Calculated properties

r²SCAN+SOC run on Nb1 Pd2 Si2 W1(010) surface in P2_1/m, #11, 3.7 Å slab finished: vacuum work function = 4.66 eV
PBEsol run on Cs3 F1 H2(100) surface in I4/mmm, #139, 8.7 Å slab finished: ionization energy = 2.83 eV
r2SCAN run on Sn2 Ta1(101) surface in I4/mcm, #140, 10.8 Å slab finished: electronic density of states near the Fermi level (within about 0.2 eV) = 0.521 states/eV per atom
PBEsol+D3 run on Cd2 Se2 Te3 Zn3(010) surface in Cm, #8, 4.3 Å slab finished: electron affinity χ = 3.04 eV
r2SCAN run on Y2AuZn in P4/mmm, neutral Au vacancy, 32-atom cell finished: average displacement of first-nearest-neighbor atoms away from the defect site = -0.012 angstrom, max. displacement of host atoms = 0.051 angstrom
PBEsol run on Al4 Ta1 Ti1 in I-4m2, #119, point defect Ga_{Al} (next to 8 Al and 4 Ti), 1 out of 16 finished: electronic density of states near the Fermi level (within about 0.4 eV) = 0.493 states/eV per atom
PBEsol run on Sn4Bi2P in R-3m, (10-11) surface, 11.0 Å film finished: vacuum work function = 4.15 eV
mBEEF run on Si1 Zr2 in P31m, #157, point defect Al_{Si} (site 1 of 2), 1 out of 9 finished: electronic density of states near the Fermi level (within about 0.4 eV) = 0.847 states/eV per atom
r²SCAN+SOC run on HfTi4N4 in I4/m finished: electronic density of states near the Fermi level (within about 0.4 eV) = 0.449 states/eV per atom
HSE03 run on NbRh in P21/m, (010) surface, 11.4 Å film finished: vacuum work function = 4.47 eV
HSE06 run on Y2ScInN4 in C2/m, Mg substituting for In, 1 in 4 finished: calculated maximum bandgap in the neighbourhood of the Fermi energy = 1.798 eV, calculated energy gap between occupied and unoccupied states = 0.000 eV
r2SCAN run on Ac1 I6 Na2 Rb1 in R3, #146 finished: length of lattice vector a = 8.363 angstrom, cell length c = 22.69 angstrom
PET-MAD-S 1.6 (machine-learned potential) run on Ge1 Pb3 Se2 Sn4 Te6 in Pm, #6 finished: compression modulus = 25 GPa
PBEsol run on Al1 Ga4 La5(101) surface in P4/mmm, #123, 14.6 Å slab finished: electronic density of states near the Fermi level (within about 0.2 eV) = 0.722 states/eV per atom
PBEsol run on Nb2 Rh3 Ta1 in P4/mmm, #123, point defect Hf_{Ta}, 1 out of 4 finished: electronic density of states near the Fermi level (within about 0.4 eV) = 0.813 states/eV per atom
PBEsol run on Ba4 Ca4 Cd3 Zn1 in Cm, #8 finished: cell volume per atom = 39.0 Å3/atom
HSE06 run on Ca2MgAg4Al3 in P-4m2, Ga substituting for Mg, 1 in 4 finished: electronic density of states near the Fermi level (within about 0.4 eV) = 0.437 states/eV per atom
r2SCAN run on Pd9AgBi2 in P4/mmm finished: electronic density of states near the Fermi level (within about 0.4 eV) = 0.608 states/eV per atom
HSE06 run on Cl6 Na2 Sn1 Sr1 in R3, #146, point defect V_{Cl}^× (site 1 of 2), pure-element reservoirs, 30-atom supercell finished: defect formation energy = 3.64 eV
MACE-MPA-0 (machine-learned potential) run on Al5 Cu1 Mn4 in P4/mmm, #123 finished: cell volume per atom = 13.3 Å3/atom
LDA run on Mg1 O2 Zn1 in Pmc2_1, #26, point defect N_{O} (next to 3 Mg and 1 Zn), 1 out of 16 (remark: doubtful: it includes the strain energy of another functional's geometry) finished: substitutional energy = 5.62 eV
HSE06 run on In2 P1 Sb1(010) surface in Cm, #8, 10.9 Å slab finished: ionization energy = 5.19 eV
mBEEF run on Ba1 Bi1 Cu1 in P-6m2, #187, point defect V_{Bi}^×, simulation box of 24 atoms finished: electronic density of states near the Fermi level (within about 0.4 eV) = 0.429 states/eV per atom
HISS run on Cr1 Se8 V3 in R-3m, #166, point defect P_{Se} (next to 1 Cr and 2 V), 1 out of 16 finished: total magnetic moment per cell = 12.48 Bohr magnetons, largest local spin magnetic moment μ_spin = 3.065 Bohr magnetons